Simulation summary

## cubic Ba2SrNa (space group No. 216)
HISS+SOC results
volume per atom: 60 Å³/atom

## tetragonal SrRu2Si2 (space group No. 139)
TPSS results
ΔEf: -0.6 eV/atom

## cubic KRbSe (space group No. 216)
SevenNet-0 (machine-learned potential) results
polycrystalline P-wave velocity: 2.928 km/s
polycrystalline shear wave velocity: 1.456 km/s
Debye temperature from elastic wave velocities: 140.1 K

## monoclinic BaSr2Tl3S3Cl3 (space group No. 8), -1% biaxial strain in the (001) plane
DFT (r2SCAN) results
largest Sr–ligand distance in the first coordination shell: 2.953 Å
out-of-plane strain ε⊥ for the (001) orientation: 0.981 %